DFT results

Crystal & Space group & Theory & Volume [Å³/atom] \\
\hline
LiBeF$_3$ & R3c, No. 161 & r2SCAN+rVV10 & 12.4 \\
Y$_3$CSb & Pm$\bar{3}$m, No. 221 & DFT-r2SCAN & 23.1 \\